First-principles data

compound; space group; system; theory; remark; result
(110) tetragonal Zr₅Ti₄Ir₄ surface; I4/m, tetragonal; 22.4 Å thick; r²SCAN+SOC; doubtful: it includes the strain energy of another functional's geometry; surface energy 2.2 J/m2
CaCdV2O7; C2; -; PBEsol; doubtful: two programs disagree under PBEsol; hole mass (harmonic mean over directions) 3.069 m_e